Simulation summary

* ZnO (zinc oxide), (110)-cut slab, roughly 9 Å in thickness, outermost Zn sites occupied by Mg: DFT (PBEsol) electron affinity 3.52 eV